First-principles data

Compound; Space group; Method; Result
ZnInGeN3; P2_1, no. 4; r2SCAN; calculated bandgap 1.1 eV
NaHf2S4; P2/m; r2SCAN; "density ρ 5.43 g/cm³; ΔE vs. competing phases -6 meV per atom; atomisation energy per atom 5.43 eV per atom; density of states at the Fermi level 0.31 per eV per atom"